Simulation summary

At the DFT-LDA level, wurtzite AlN alloyed with Zn and Hf at 8.33% and 8.33% of the cation sites, respectively ((0001) film at +3% biaxial strain, one quasi-random Al40Zn4Hf4N48 cell) (remark: not checked against measurements) shows a unit-cell edge length a of 3.238 Å and a unit-cell edge c of 4.839 Å.

At the r2SCAN meta-GGA level, AlSb shows a lattice parameter along the a axis of 6.184 Å. In experiments on AlSb (F-43m), a = 6.136 Å (sphalerite, 298 K).